Calculated properties

| formula | space group | system | functional | remark | result |
|---|---|---|---|---|---|
| ZnSnN2 | P-6m2 | - | DFT (PBEsol) | doubtful | density of states N(E) averaged over approximately E_F ± 0.2 eV 0.105 states/eV per atom |
| LaAgSb2 | P4/nmm | - | DFT (PBEsol) | - | density of states N(E) averaged over approximately E_F ± 0.2 eV 0.266 states/eV per atom |
| B2 NiMn | - | at the lattice parameters of NiZn | DFT (PBEsol) | - | density of states N(E) averaged over approximately E_F ± 0.2 eV 0.815 states/eV per atom; average electron speed at the Fermi level 3.361 10⁵ m/s; spin polarization near E_F -57.38 %; maximum site-projected spin moment 3.279 Bohr magnetons |
| gamma-Nb4N3 | I4/mmm | - | DFT (PBE) | - | density of states N(E) averaged over approximately E_F ± 0.2 eV 0.384 states/eV per atom |
| WP2 | C2/m | - | DFT (PBE) | - | density of states N(E) averaged over approximately E_F ± 0.2 eV 0.273 states/eV per atom |
| FeCo3Ni3Ge | P4mm | -3.6% uniaxial deformation along [100], cell otherwise fixed | DFT (PBEsol) | - | density of states N(E) averaged over approximately E_F ± 0.2 eV 0.935 states/eV per atom; spin polarization near E_F -27.03 %; maximum site-projected spin moment 2.403 Bohr magnetons; E(ε) − E(0) 12.84 meV atom⁻¹; uniaxial stress σ (positive in tension) -11.17 GPa |
| LiRhF6 | R-3 | - | DFT (PBE) | - | density of states N(E) averaged over approximately E_F ± 0.2 eV 0.769 states/eV per atom; spin polarization near E_F -99.96 %; maximum site-projected spin moment 1.156 Bohr magnetons |
| Al2SbF | P-6m2 | - | DFT-LDA | - | density of states N(E) averaged over approximately E_F ± 0.2 eV 0.424 states/eV per atom |
| VNbCO | R3m | - | BLYP | - | density of states N(E) averaged over approximately E_F ± 0.2 eV 0.460 states/eV per atom; average electron speed at the Fermi level 4.296 10⁵ m/s |
| Co2InBi | P21 | at p = 4 GPa | WC | doubtful | density of states N(E) averaged over approximately E_F ± 0.2 eV 0.722 states/eV per atom |
| CaNi4PbSi2 | P-6m2 | - | r2SCAN meta-GGA | - | density of states N(E) averaged over approximately E_F ± 0.2 eV 0.632 states/eV per atom |
| CoNiGe2Si2 | R-3m | shear strain of +1.12% between the [1-100] and [0001] directions | DFT (PBEsol) | - | density of states N(E) averaged over approximately E_F ± 0.2 eV 0.206 states/eV per atom; E(ε) − E(0) 0.276 meV atom⁻¹; shearing stress 0.594 GPa |
| CuAgInSn | P3m1 | - | DFT (PBEsol) | - | density of states N(E) averaged over approximately E_F ± 0.2 eV 0.379 states/eV per atom; average electron speed at the Fermi level 9.693 10⁵ m/s |
| PtPb4 | P4/nbm | (100)-plane biaxial strain: -0.75% | DFT (PBEsol) | - | density of states N(E) averaged over approximately E_F ± 0.2 eV 0.493 states/eV per atom; E(ε) − E(0) 0.685 meV atom⁻¹; direction-averaged in-plane stress σ_ip (positive for tension) -0.530 GPa |
| SrPbRu2O6 | I-42m | +0.8% biaxial strain in the (100) plane | DFT (PBE) | - | density of states N(E) averaged over approximately E_F ± 0.2 eV 0.481 states/eV per atom; spin polarization near E_F -34.08 %; maximum site-projected spin moment 1.256 Bohr magnetons; E(ε) − E(0) 1.060 meV atom⁻¹; direction-averaged in-plane stress σ_ip (positive for tension) 2.002 GPa |
| A15 Ta3Au | - | - | r2SCAN meta-GGA | - | density of states N(E) averaged over approximately E_F ± 0.2 eV 1.348 states/eV per atom |
| Au3Bi2 | P-3m1 | - | DFT (PBE) | - | density of states N(E) averaged over approximately E_F ± 0.2 eV 0.479 states/eV per atom |
| PtZnSi | F-43m | at the lattice parameters of PtCdSi | SCAN | - | density of states N(E) averaged over approximately E_F ± 0.2 eV 0.427 states/eV per atom; average electron speed at the Fermi level 9.368 10⁵ m/s |
| Ga3BSb4 | R3m | - | DFT (PBEsol) | - | density of states N(E) averaged over approximately E_F ± 0.2 eV 0.038 states/eV per atom |
| La2ScTiO6 | P4/mmm | at p = 8 GPa | LAK | - | density of states N(E) averaged over approximately E_F ± 0.2 eV 0.336 states/eV per atom; spin polarization near E_F 46.77 % |
| Ti2TaNi2PdGe3 | Amm2 | (001)-plane biaxial strain: +0.75% | DFT (PBE) | doubtful: the average over energy may be far from the value at the Fermi level itself, and can even change the other way | density of states N(E) averaged over approximately E_F ± 0.2 eV 0.532 states/eV per atom |
| RuSn2 | I4/mcm | at p = 15 GPa | DFT (PBEsol) | - | density of states N(E) averaged over approximately E_F ± 0.2 eV 0.578 states/eV per atom |
| TaWMoP3 | Cm | - | WC | - | density of states N(E) averaged over approximately E_F ± 0.2 eV 0.499 states/eV per atom |
| Mg3Al | Pm-3m | - | r2SCAN meta-GGA | - | density of states N(E) averaged over approximately E_F ± 0.2 eV 0.374 states/eV per atom; average electron speed at the Fermi level 10.28 10⁵ m/s |
| Si3C2 | Cm | +1.6% strain applied along the [010] axis | GFN1-xTB (tight binding) | - | density of states N(E) averaged over approximately E_F ± 0.2 eV 0.222 states/eV per atom; E(ε) − E(0) 1.420 meV atom⁻¹; uniaxial stress σ (positive in tension) 2.193 GPa |
| Co2OS | P-6m2 | at p = 10 GPa | BLYP | - | density of states N(E) averaged over approximately E_F ± 0.2 eV 0.703 states/eV per atom; average electron speed at the Fermi level 1.849 10⁵ m/s |
| CuAgCl2 | P4/mmm | on the lattice of NaAgCl2 | DFT (PBE) | doubtful | density of states N(E) averaged over approximately E_F ± 0.2 eV 0.122 states/eV per atom |
| GeSi3C3Sn | P3m1 | at p = 12 GPa | TPSS | - | density of states N(E) averaged over approximately E_F ± 0.2 eV 0.180 states/eV per atom |
| nickel trialuminide | C2/m | - | r2SCAN meta-GGA | - | density of states N(E) averaged over approximately E_F ± 0.2 eV 0.443 states/eV per atom |
| antimony | Pm-3m | - | DFT-LDA | doubtful | density of states N(E) averaged over approximately E_F ± 0.2 eV 0.489 states/eV per atom |
| HfTa2NbN4 | Cmmm | at p = 4.5 GPa | WC | - | density of states N(E) averaged over approximately E_F ± 0.2 eV 0.380 states/eV per atom |
| TiSeS | P-3m1 | +1.6% strain applied along the [11-20] axis | PBE+D3(BJ) | - | density of states N(E) averaged over approximately E_F ± 0.2 eV 0.272 states/eV per atom; E(ε) − E(0) 1.789 meV atom⁻¹; uniaxial stress σ (positive in tension) 1.916 GPa |